Simulation summary

According to r2SCAN meta-GGA, AlLa₈MgNi₂ [Imm2] has a states at the Fermi level of 1.11 per eV per atom.